Calculated properties

bare Mo(110), reaction Mo(MeCp)(CO)2(NO) → Mo(MeCp)(CO)2* + NO* (Mo(MeCp)(CO)2(NO) = dicarbonyl(methylcyclopentadienyl)(nitrosyl)molybdenum), 1.12 nm² cell, gas at 10 Pa; transition-state theory on rev-vdW-DF2//r2SCAN+rVV10 (remark: this method missed its lab check on sticking probabilities; the adsorbed molecule has a nearly broken bond; the product can fall back, so it assumes a further step that takes 1 s; with estimated vibrations); lg(r_net / s⁻¹) per site, competing pathways excluded, T = 150 °C: -16.5; lg(r_net / s⁻¹) per site, competing pathways excluded, T = 250 °C: -13.3; lg(r_net / s⁻¹) per site, competing pathways excluded, T = 350 °C: -11.2; lg(r_net / s⁻¹) per site, competing pathways excluded, T = 450 °C: -9.7
W(110) (clean surface), reaction ZrCl4 → ZrCl3* + Cl* at a full inhibitor layer of (dimethylamino)trimethylsilane (bound by SiMe3(NMe2) → SiC5H14N* + ½ H2; 2.0 per nm²), less one molecule per cell,, supercell area 1.48 nm², p_gas = 10 Pa; transition-state theory on r2SCAN+rVV10 (remark: not checked against measurements; the product can fall back, so it assumes a further step that takes 1 s; with estimated vibrations); lg(r_net / s⁻¹) per site, competing pathways excluded, T = 150 °C: -4.3; lg(r_net / s⁻¹) per site, competing pathways excluded, T = 250 °C: -3.5; lg(r_net / s⁻¹) per site, competing pathways excluded, T = 350 °C: -2.9